Simulation summary

Formula  Symmetry  Case  Method  Remark  Direct multiphonon capture cross-section at 300 K (electron capture at charge +1) [cm²]  Direct multiphonon capture cross-section at 150 K (electron capture at charge +1) [cm²]  Direct multiphonon capture cross-section at 450 K (electron capture at charge +1) [cm²]  Direct multiphonon capture coefficient at 300 K (electron capture at charge +1) [cm³/s]  Activation energy of the capture cross-section near 300 K (electron capture at charge +1) [eV]
4H-silicon carbide  P6_3mc  silicon antisite on the carbon site paired with the hydrogen interstitial (Si(C)–H(i)), on the quasi-cubic site of C, net spin 0 μB at charge +1 and 1 μB at charge 0, in a metastable form at charge 0  HSE06 + one-dimensional multiphonon theory  one charge is never the lowest (negative U); from an extrapolated curve; such values missed their lab check badly, and real capture can be far faster  2.2e-14  4.3e-14  1.6e-14  4.4e-07  -0.02